Simulation summary

crystal	space group	method	result
SrCa2FeH8	P-3m1	r²SCAN	Fe 3d electron count per atom (filled states) 7.2; normalized first moment of the occupied Fe 3d projected density of states about the VBM -0.60 eV; H 1s electron count per atom (filled states) 1.5; normalized first moment of the occupied H 1s projected density of states about the VBM -2.96 eV
MnCeI6	P-31m, #162	r2SCAN+U+rVV10	Ce 5d electron count per atom (filled states) 2.2; Ce 4f electron count per atom (filled states) 1.1; normalized first moment of the occupied Ce 4f projected density of states about the VBM -0.81 eV; Mn 3d electron count per atom (filled states) 5.3; normalized first moment of the occupied Mn 3d projected density of states about the VBM -3.85 eV; I 5p electron count per atom (filled states) 5.3
C28H22N4	P-1	r2SCAN+rVV10	C 2p electron count per atom (filled states) 2.8; normalized first moment of the occupied C 2p projected density of states about the VBM -5.52 eV; H 1s electron count per atom (filled states) 0.7; normalized first moment of the occupied H 1s projected density of states about the VBM -6.34 eV; N 2p electron count per atom (filled states) 2.9; normalized first moment of the occupied N 2p projected density of states about the VBM -5.20 eV
ULiI4	C2/m, #12	r2SCAN+rVV10	U 6d electron count per atom (filled states) 1.9; U 5f electron count per atom (filled states) 3.3; normalized first moment of the occupied U 5f projected density of states about the VBM -0.11 eV; I 5p electron count per atom (filled states) 5.3; normalized first moment of the occupied I 5p projected density of states about the VBM -3.15 eV
Lu7Te	Cmcm, #63	r²SCAN	Te 5p electron count per atom (filled states) 4.3; Te 5p-band center vs. E_F (occupied states) -4.41 eV
GaMgY2	P4/mmm, #123	r²SCAN	Y 4d electron count per atom (filled states) 2.3; Y 4d-band center vs. E_F (occupied states) -1.54 eV; Ga 4s electron count per atom (filled states) 1.2; Ga 4s-band center vs. E_F (occupied states) -6.36 eV; Ga 4p electron count per atom (filled states) 2.4; Ga 4p-band center vs. E_F (occupied states) -1.93 eV
FeDyGe2O7	C2/m, #12	r2SCAN+U	Dy 5d electron count per atom (filled states) 1.1; normalized first moment of the occupied Dy 5d projected density of states about the VBM -2.95 eV; Fe 3d electron count per atom (filled states) 5.6; normalized first moment of the occupied Fe 3d projected density of states about the VBM -5.41 eV; Ge 4s electron count per atom (filled states) 0.5; normalized first moment of the occupied Ge 4s projected density of states about the VBM -7.17 eV
PtPd6Ba2Si	C2/m, #12	r²SCAN	Ba 5p electron count per atom (filled states) 6.0; Ba 5p-band center vs. E_F (occupied states) -13.10 eV; Pd 4d electron count per atom (filled states) 9.4; Pd 4d-band center vs. E_F (occupied states) -2.57 eV; Pt 5d electron count per atom (filled states) 9.2; Pt 5d-band center vs. E_F (occupied states) -2.27 eV
Au3Pd3Mg	P63/m, #176	r²SCAN	Pd 4d electron count per atom (filled states) 9.5; Pd 4d-band center vs. E_F (occupied states) -2.41 eV; Au 5d electron count per atom (filled states) 9.8; Au 5d-band center vs. E_F (occupied states) -4.36 eV
Ba3Ce2PaP6	C2/m	r2SCAN+rVV10	Pa 5f electron count per atom (filled states) 1.5; Pa 5f-band center vs. E_F (occupied states) -1.15 eV; P 3p electron count per atom (filled states) 4.1; P 3p-band center vs. E_F (occupied states) -1.70 eV
Mg2BaP2	Fddd, #70	r2SCAN+rVV10	Ba 5p electron count per atom (filled states) 6.0; normalized first moment of the occupied Ba 5p projected density of states about the VBM -13.27 eV; P 3p electron count per atom (filled states) 5.0; normalized first moment of the occupied P 3p projected density of states about the VBM -1.67 eV
C10H15NO	P21, #4	r2SCAN+rVV10	N 2p electron count per atom (filled states) 3.5; normalized first moment of the occupied N 2p projected density of states about the VBM -4.14 eV
SnAu2Sr	P63/mmc, #194	r²SCAN	Au 5d electron count per atom (filled states) 9.8; Au 5d-band center vs. E_F (occupied states) -4.56 eV; Sn 5s electron count per atom (filled states) 1.7; Sn 5s-band center vs. E_F (occupied states) -7.34 eV; Sn 5p electron count per atom (filled states) 3.3; Sn 5p-band center vs. E_F (occupied states) -2.85 eV
RhGdI	P-3m1, #164	r2SCAN+rVV10	Gd 5d electron count per atom (filled states) 1.9; Gd 5d-band center vs. E_F (occupied states) -2.81 eV; Gd 4f electron count per atom (filled states) 7.1; Gd 4f-band center vs. E_F (occupied states) -5.43 eV; Rh 4d electron count per atom (filled states) 8.3; Rh 4d-band center vs. E_F (occupied states) -2.42 eV
LaPt4Ga2Al	R-3m	r²SCAN	La 5d electron count per atom (filled states) 2.0; La 5d-band center vs. E_F (occupied states) -2.47 eV; La 4f electron count per atom (filled states) 0.2; La 4f-band center vs. E_F (occupied states) -1.93 eV; Pt 5d electron count per atom (filled states) 9.0; Pt 5d-band center vs. E_F (occupied states) -3.82 eV
Co3Li5O8	P1, #1	r2SCAN+U	Co 3d electron count per atom (filled states) 7.0; normalized first moment of the occupied Co 3d projected density of states about the VBM -3.10 eV; O 2p electron count per atom (filled states) 5.1; normalized first moment of the occupied O 2p projected density of states about the VBM -2.99 eV